First-principles data

Compound & Symmetry & Method & Remark & Bulk elastic modulus [GPa] \\
\hline
InPd$_2$Au$_3$ & P$\bar{6}$m2, #187 & PET-OMat-S (machine-learned potential) & - & 120 \\
AlNb$_4$SiN$_2$ & P$\bar{6}$m2, #187 & DFT-PBEsol & - & 214 \\
YLaO$_2$BrI & Imm2, #44 & rVV10 & - & 38 \\
HfY$_2$MgO$_6$ & R$\bar{3}$, #148 & HSEsol & - & 119 \\
Ag$_2$MgSr$_2$Ba & I4mm, #107 & DFT-PBEsol & - & 26 \\
AlHf$_2$C MAX phase & - & DFT-HSE06 & - & 144 \\
Mo$_2$NbHfN$_4$ & P2/m, #10 & PET-MAD-S 1.6 (machine-learned potential) & - & 278 \\
BiSr$_2$F$_2$ & I4/mmm, #139 & DFT-PBEsol & - & 46 \\
Al$_3$GaInScP$_6$ & P3, #143 & GFN1-xTB (tight binding) & - & 67 \\
Mo$_2$Ta$_3$ & I4/mmm, #139 & PET-OMat-S (machine-learned potential) & - & 215 \\
Ga$_3$Al$_2$P$_4$Bi & R3m, #160 & MACE-MPA-0 (machine-learned potential) & - & 69 \\
Ge$_2$S$_3$ & R$\bar{3}$, #148 & DFT (LDA) & doubtful: it relaxed to a cell whose proportions differ from the given one's by over 8% & 58 \\
Ga4PAs2Bi & Amm2 & DFT-PBEsol & - & 61 \\
GaTi$_5$ & Cmmm, #65 & DFT-PBEsol & - & 122 \\
InKSe & Cmcm, #63 & PET-OMat-S (machine-learned potential) & - & 24 \\
ZrIrBi & F-43m & DFT-r2SCAN & - & 146 \\